optB88-vdW//rev-vdW-DF2 predicts that the cyclo-CH2CH2CHCHCH adsorption structure on Ir(100) (remark: the same calculation in rev-vdW-DF2 missed its lab check) has a ΔE_form (ref. CH4(g) and H2(g)) of 3.22 eV.